Computed values

Task: estimate the r2SCAN+rVV10 result for the (20-1) surface of CsK4Bi4 [C2/m].
Answer: specific surface energy 0.23 J m-2

Task: estimate the RPBE result for the (100) surface plane of monoclinic niobium nickel arsenide (Nb2NiAs) [P21/m].
Answer: ΔE_ads of undissociated H2O at the RPBE level -0.37 eV

Task: estimate the r2SCAN+U result for monoclinic zinc manganese palladium oxide (Zn2MnPd2O8) [C2/m].
Answer: volume 10.9 Å³ per atom

Q: What does r²SCAN give for hexagonal copper germanide (Cu7Ge) [P-6m2]?
A: The ρ_calc is 9.06 g cm⁻³, the energy above the lowest-energy combination of other phases is 5 meV atom⁻¹, the cohesive energy of the solid is 3.89 eV/atom and the DOS at E_F is 0.28 per eV per atom.

Task: estimate the r²SCAN result for orthorhombic Fe-Pt-Al compound Fe3Pt4Al [Pmmm].
Answer: net magnetization 1.33 Bohr magnetons per atom

Task: estimate the r2SCAN+rVV10 result for the (102) surface plane of chalcopyrite MgGeAs2.
Answer: specific surface energy 0.80 J m-2

Task: estimate the r²SCAN result for tetragonal cobalt osmium boride (CoOs2B2) [P4/mbm].
Answer: volume 9.7 Å³ per atom

Q: What does r²SCAN give for tetragonal barium chromium tin oxide (Ba24CrSn7O40) [I-4]?
A: The calculated E_gap is 1.47 eV.

Task: estimate the GGA-PBEsol result for Nb2PdSe6 [C2/m].
Answer: ρ_calc 6.53 g cm⁻³, energy above the lowest-energy combination of other phases -2 meV atom⁻¹ and DOS at E_F 0.21 per eV per atom

Q: What does r2SCAN+rVV10 give for trigonal lithium zirconium nitride (Li2ZrN2) [P-3m1]?
A: The modulus of elasticity in shear is 124 GPa and the modulus of elasticity in tension is 290 GPa.

Task: estimate the r²SCAN result for Li3NbS4 [P-43m].
Answer: heat of formation -1.31 eV/atom

Q: What does GGA-PBEsol give for tetragonal bismuth indium vanadium oxide (Bi15InV16O64) [I-4m2]?
A: The ρ_calc is 6.24 g cm⁻³ and the energy above the lowest-energy combination of other phases is 7 meV atom⁻¹.

Task: estimate the r²SCAN result for orthorhombic calcium iridium germanide (Ca3Ir2Ge2) [Pbcm].
Answer: volume 21.5 Å³ per atom

Task: estimate the r2SCAN+U+rVV10 result for VBr3 [P-1].
Answer: calculated E_gap 0.99 eV

Q: What does r²SCAN give for monoclinic lead titanium oxide (Pb4TiO6) [Cc]?
A: The surface oxygen vacancy formation energy is 3.29 eV.

Q: What does r2SCAN+rVV10 give for LiGe2Te3 [Pnma]?
A: The bulk modulus is 29 GPa.

Q: What does r²SCAN give for BaGdAgTe3 [Cmcm]?
A: The bulk modulus is 37 GPa.

Task: estimate the G₀W₀@r2SCAN result for rhombohedral barium strontium oxide (BaSrO2) [R-3m] (start: r²SCAN).
Answer: smallest direct energy gap from single-shot GW with r²SCAN orbitals and eigenvalues 4.63 eV and lowest direct bandgap relative to the fundamental bandgap (one-shot GW from r2SCAN) 0.00 eV

Task: estimate the r2SCAN+D4 result for orthorhombic yttrium nitride (Y3N2) [Fddd].
Answer: bulk modulus 113 GPa

Q: What does r²SCAN give for tetragonal Ca2CuO2Cl2 [I4/mmm]?
A: The modulus of elasticity in shear is 37 GPa and the modulus of elasticity in tension is 91 GPa.

Task: estimate the r2SCAN+U result for BaDy2MnO5 [Pnma].
Answer: modulus of elasticity in shear 67 GPa and modulus of elasticity in tension 173 GPa

Q: What does r2SCANh give for TlBi24Ga7O48 [Cm]?
A: The net magnetization is 0.00 Bohr magnetons per atom.

Task: estimate the r2SCAN+rVV10 result for orthorhombic PrGeBi [Cmcm].
Answer: elongation of the equilibrium crystal shape 1.02, degree of flatness of the equilibrium particle shape 1.15, proportion of the equilibrium particle surface occupied by the dominant facet type 23 %, average surface energy of the equilibrium crystal shape 0.88 J m-2, formation energy ΔE_f for a 5 nm crystallite -0.598 eV/atom and sphericity of the Wulff shape 0.95

Task: estimate the HSE result for NASICON-type NaZr2(PO4)3.
Answer: calculated E_g (direct) 6.20 eV and calculated electronic band gap E_g with SOC included 6.20 eV